Experimentally, Ni3Si (Pm-3m) has a band gap of 0 eV (metallic, no gap). With HSE06, we obtain for trinickel silicide [Fm-3m] a calculated energy band gap of 0.00 eV.